First-principles data

CaTiN<sub>2</sub>(011) slab in Pmmn, No. 59 by DFT-r2SCAN → surface energy γ 1.35 J/m²
Ni<sub>3</sub>Pt<sub>2</sub>Cm<sub>4</sub>Hf<sub>5</sub>Ge<sub>4</sub>As<sub>2</sub>F<sub>10</sub> in R3m, No. 160 by DFT-HSE06 → HSE06 Young's modulus 119 GPa, G<sub>HSE06</sub> 44 GPa, bulk modulus calculated with the HSE06 hybrid functional 130 GPa, acoustic impedance 44.9 MRayl
TiSbCO<sub>5</sub> in C2/m, No. 12 by r2SCAN+U+rVV10 → calculated E<sub>g</sub> (direct) 2.68 eV
barium zirconium sulfide in Cmcm, No. 63 by DFT-r2SCAN → ΔH<sub>f</sub> -2.11 eV per atom
Mg<sub>2</sub>TaO<sub>4</sub> in Cm, No. 8, spin polarisation off by DFT-r2SCAN → average volume per atom 11.3 Å3/atom
Co<sub>2</sub>B<sub>6</sub>O<sub>9</sub>ClF<sub>2</sub>(NO<sub>3</sub>) in P3, No. 143 by r2SCAN+U+rVV10 → mass density 3.03 g/cm³, E<sub>compound</sub> − E<sub>competing</sub> phases 50 meV atom⁻¹
NbIn<sub>5</sub>Al in P-62m, No. 189 by DFT-r2SCAN → average volume per atom 23.6 Å3/atom
CoSi(BO3)2 in R-3 by r2SCAN+U → shear modulus μ 110 GPa, Young's modulus 279 GPa